Calculated properties

We ran r2SCAN meta-GGA on Ge3 Ti1 (No. 2) and found that its enthalpy of formation is -0.22 eV/atom.